Computed values

* Ag5Al3, (100) film, ~9 Å thick ({103} of the parent tetragonal lattice): HSE06 density of states N(E) averaged over approximately EF ± 0.2 eV 0.277 states/eV per atom
* Ta4Pd in Fmmm: HSE06 density of states N(E) averaged over approximately EF ± 0.2 eV 0.762 states/eV per atom
* (11-20) CoCu2Al surface in R3m, film thickness 3.9 Å: PBEsol density of states N(E) averaged over approximately EF ± 0.2 eV 0.829 states/eV per atom, spin polarisation in the vicinity of the Fermi level -31.12 %, maximum site-projected spin moment 1.578 Bohr magnetons
* LaPdSn in P-62m, (10-10) surface, 13.1 Å film: PBEsol density of states N(E) averaged over approximately EF ± 0.2 eV 0.519 states/eV per atom
* (001) RuGeSi surface in P4/nmm, film thickness 16.1 Å: PBEsol density of states N(E) averaged over approximately EF ± 0.2 eV 0.389 states/eV per atom
* (110) Au4Si surface in I-42m, film thickness 4.0 Å: PBEsol density of states N(E) averaged over approximately EF ± 0.2 eV 0.267 states/eV per atom
* (101) CsCo2P2 surface in I4/mmm, film thickness 14.1 Å: r2SCAN density of states N(E) averaged over approximately EF ± 0.2 eV 0.305 states/eV per atom, spin polarisation in the vicinity of the Fermi level -15.23 %, maximum site-projected spin moment 1.043 Bohr magnetons
* (010) Sc2Ni2Si surface in C2/c, film thickness 10.0 Å: AM05 density of states N(E) averaged over approximately EF ± 0.2 eV 0.750 states/eV per atom
* (11-20) BaAuSn surface in P-6m2, film thickness 4.9 Å: r2SCAN (remark: doubtful) density of states N(E) averaged over approximately EF ± 0.2 eV 0.820 states/eV per atom
* (110) HfZr2TiN4 surface in P4mm, film thickness 4.5 Å: PBEsol density of states N(E) averaged over approximately EF ± 0.2 eV 0.485 states/eV per atom
* TiAu2 in I4/mmm, (101) surface, 15.8 Å film: HISS density of states N(E) averaged over approximately EF ± 0.2 eV 0.258 states/eV per atom, spin polarisation in the vicinity of the Fermi level 5.71 %, maximum site-projected spin moment 1.219 Bohr magnetons
* Fe3Al2Si in P63/mmc, (10-10) surface, 4.1 Å film: PBEsol density of states N(E) averaged over approximately EF ± 0.2 eV 1.063 states/eV per atom, spin polarisation in the vicinity of the Fermi level -46.29 %, maximum site-projected spin moment 2.283 Bohr magnetons
* (0001) YPt2Pd3 surface in R-3m, film thickness 14.0 Å: vdW-DF3-opt1 density of states N(E) averaged over approximately EF ± 0.2 eV 0.847 states/eV per atom
* (100) CaZn3Ge2 surface in C2/m, film thickness 21.5 Å: HSE12s density of states N(E) averaged over approximately EF ± 0.2 eV 0.217 states/eV per atom
* Ti4Nb3Pt2 in P-3m1: r2SCAN+SOC density of states N(E) averaged over approximately EF ± 0.2 eV 0.583 states/eV per atom
* (111) L1₂-ordered Pd3Ag surface, film thickness 11.3 Å: vdW-DF-cx (remark: doubtful) density of states N(E) averaged over approximately EF ± 0.2 eV 1.191 states/eV per atom
* TaIr5 in Cmmm, (100) surface, 7.7 Å film: r2SCAN+SOC density of states N(E) averaged over approximately EF ± 0.2 eV 1.016 states/eV per atom
* (100) Pt2NiZn surface in I4/mmm, film thickness 7.8 Å: WC density of states N(E) averaged over approximately EF ± 0.2 eV 1.026 states/eV per atom, spin polarisation in the vicinity of the Fermi level -41.00 %, maximum site-projected spin moment 0.688 Bohr magnetons
* TaAu5 in P-62m: r2SCAN density of states N(E) averaged over approximately EF ± 0.2 eV 0.349 states/eV per atom
* Mg4AgGa5 in P4/mmm: PBEsol (remark: doubtful) density of states N(E) averaged over approximately EF ± 0.2 eV 0.321 states/eV per atom
* Ir7Rh2 in P-31m: r2SCAN density of states N(E) averaged over approximately EF ± 0.2 eV 0.984 states/eV per atom
* (100) Mn2Fe2Co3 surface in Imm2, film thickness 6.1 Å: PBEsol (remark: doubtful) density of states N(E) averaged over approximately EF ± 0.2 eV 1.322 states/eV per atom, spin polarisation in the vicinity of the Fermi level -29.91 %, maximum site-projected spin moment 3.377 Bohr magnetons
* (11-20) LaPdGaAl surface in R3m, film thickness 4.2 Å: r2SCAN density of states N(E) averaged over approximately EF ± 0.2 eV 1.156 states/eV per atom
* (100) V3Mo8 surface in C2/m, film thickness 4.7 Å: LDA density of states N(E) averaged over approximately EF ± 0.2 eV 1.077 states/eV per atom